Simulation summary

GaN, substitutional chromium impurity at the gallium site, charge -1, spin 2, about C3v symmetry, nucleus: Ga with 4 N at 1.92 to 1.97 Å, 3.17 Å from the atom with the most spin, mean of 3 alike
functional: HSE06
remark: the isotropic part lacks core polarization
principal ⁶⁹Ga hyperfine value (smallest in size): 19.3 MHz
principal ⁶⁹Ga hyperfine value (middle in size): 19.7 MHz
principal ⁶⁹Ga hyperfine value (largest in size): 22.2 MHz

beta-Ga$_2$O$_3$ (C2/m, monoclinic), vacancy–sulfur defect pair (Vac$_{\mathrm{O}}$–S$_{\mathrm{O}}$), charge +1, spin 1/2, on the O site with 3 Ga at a mean 1.91 Å and the O site with 3 Ga at a mean 1.91 Å, about C1 symmetry, nucleus: Ga with 3 O at 1.85 to 1.89 Å, with the most spin
functional: HSE06
remark: this charge is never the stable one; the isotropic part lacks core polarization
principal ⁶⁹Ga hyperfine value (smallest in size): 2066 MHz
principal ⁶⁹Ga hyperfine value (middle in size): 2067 MHz
principal ⁶⁹Ga hyperfine value (largest in size): 2256 MHz